Calculated properties

Task: estimate the r²SCAN result for Co incorporated on the Pd sublattice in PdSn5 (Fmmm) (substituted fraction x = 1/4).
Answer: lattice constant a 9.268 Å, lattice constant b 9.237 Å, lattice constant c 14.12 Å, mean distance from the doped site to its 8 nearest neighbours 2.693 Å and change in volume per atom -0.854 %